{"compound": "intact Si–O bond close to the SiO2/GaN(1-100) interface", "system": "1.3 Å into the amorphous SiO2 from interface 1, total charge 0, reaction: among the atoms of Si-O + a free H atom, a step that forms O-H", "method": "r2SCAN", "remark": "one path at one site in one model; a more direct path may be much lower; not checked against measurements", "E_TS relative to the isolated neutral site and a free H atom [eV]": 0.91}
{"compound": "an O vacancy near the interface of GeO2 on Ge(001)", "system": "5.1 Å into the amorphous GeO2 from interface 2, total charge 0, reaction: Ge-Ge + a free H atom → Ge• + H-Ge, or a bridge of H", "method": "HSE06", "remark": "one path at one site in one model; not checked against measurements", "E_TS relative to the isolated neutral site and a free H atom [eV]": 0.04, "ΔE_FS vs. the neutral site and an isolated H atom [eV]": -2.23}